{"compound": "β-Ge3N4", "system": "S dopant on a N site (site 1 of 2), 1 in 16", "method": "WC", "remark": "doubtful: it includes the strain energy of another functional's geometry", "substitution energy E_sub [eV]": 2.62}
{"compound": "HfTi2Nb2C2N3", "space_group": "Imm2", "method": "r²SCAN", "volume [Å3/atom]": 10.7}